Compound & Space group & Method & Reflectance contrast between polarisations at 350 nm [points] \\
\hline
CsNa$_{6}$Hg$_{4}$ & P4/mmm, No. 123 & r2SCAN & 6 \\